Simulation summary

CuAu-I AlAs₂Ga, niobium substituting for gallium (Nb_Ga), ordered alloy / hybrid DFT (HSE06) / shortest Nb–As separation, defect charge +1: 2.50 angstrom / off-centre displacement of the Nb atom at charge +1: 0.03 angstrom / shortest Nb–As separation, defect charge 0: 2.53 angstrom / off-centre displacement of the Nb atom at charge 0: 0.02 angstrom